First-principles data

With HSE06, we obtain for Si on Hf's site next to Si on Hf's site in monoclinic HfO2 in P21/c (in its lowest form at each charge) (remark: it may have changed its form; not checked against measurements) a ΔE_form (-2% biaxial strain, (001) plane, q = 0) of -737 meV.